Calculations on GeMgN2 (space group R-3m) ((10-10) plane strained biaxially by +3%) with PBEsol yield a strain energy of 21.72 meV/atom and a mean in-plane stress σ∥ (positive = tensile) of 11.58 GPa.
With r2SCAN+rVV10, we obtain for Ge2As2Te5 (space group P-3m1) (-2.25% uniaxial strain along [11-20], other dimensions held) a strain energy of 4.572 meV/atom and a uniaxial stress (+ tensile, − compressive) of -2.420 GPa.
Calculations on O6Pb3Sn (space group R-3) (uniaxial [11-20] strain of -1%) with r2SCAN+rVV10 yield a strain energy of 0.471 meV/atom and a uniaxial stress (+ tensile, − compressive) of -0.905 GPa.
With r2SCAN, we obtain for geikielite (MgTiO3) (space group R-3) (-2.4% uniaxial strain along [1-100]) a strain energy of 5.094 meV/atom and a uniaxial stress (+ tensile, − compressive) of -6.664 GPa.
Calculations on HfS3 (space group P21/m) (uniaxial [010] strain of -1.5%) with rev-vdW-DF2 yield a strain energy of 2.274 meV/atom and a uniaxial stress (+ tensile, − compressive) of -2.318 GPa.
With PBEsol, we obtain for Ag2S4SnZn (space group Pc) ((001) plane strained biaxially by -0.75%) a strain energy of 0.689 meV/atom and a mean in-plane stress σ∥ (positive = tensile) of -0.656 GPa.
With SevenNet-l3i5 (machine-learned potential), we obtain for Sc5Co4Ni (space group P4/mmm) (+2.4% uniaxial strain along [100]) a strain energy of 2.890 meV/atom and a uniaxial stress (+ tensile, − compressive) of 2.490 GPa.
With PBEsol, we obtain for AlAs2In5Sb4 (space group P3m1) ((0001) plane strained biaxially by +1%) a strain energy of 1.822 meV/atom and a mean in-plane stress σ∥ (positive = tensile) of 0.917 GPa.
With HSE06, we obtain for Hg4Se2Te5Zn3 (space group R3m) ((11-20) plane strained biaxially by +1.6%) a strain energy of 4.158 meV/atom and a mean in-plane stress σ∥ (positive = tensile) of 1.325 GPa.
Calculations on OSrTeZn (space group P63mc) ((10-10) plane strained biaxially by +0.75%) with r2SCAN yield a strain energy of 0.733 meV/atom and a mean in-plane stress σ∥ (positive = tensile) of 0.660 GPa.
With r2SCAN, we obtain for Mg2O4Si (space group P-3m1) (uniaxial [1-100] strain of -1.2%) a strain energy of 0.708 meV/atom and a uniaxial stress (+ tensile, − compressive) of -1.842 GPa.
With MEAM (force field), we obtain for Ag (space group Fm-3m) (+2% uniaxial strain along [110]) a strain energy of 1.698 meV/atom and a uniaxial stress (+ tensile, − compressive) of 1.523 GPa.
Calculations on CsRbTe (space group P4/nmm) ((001) plane strained biaxially by -1.5%) with PBEsol yield a strain energy of 1.609 meV/atom and a mean in-plane stress σ∥ (positive = tensile) of -0.316 GPa.
Calculations on O3Sr2Zn (space group Pnma) ((100) plane strained biaxially by +1%) with r2SCAN yield a strain energy of 1.395 meV/atom and a mean in-plane stress σ∥ (positive = tensile) of 1.500 GPa.
With MACE-MPA-0 (machine-learned potential), we obtain for Cd2HgSe3 (space group Cc) ((001) plane strained biaxially by +0.75%) a strain energy of 0.740 meV/atom and a mean in-plane stress σ∥ (positive = tensile) of 0.516 GPa.
Calculations on Br2ClInMg (space group P4/mmm) (uniaxial [110] strain of +2%) with r2SCAN yield a strain energy of 1.343 meV/atom and a uniaxial stress (+ tensile, − compressive) of 0.768 GPa.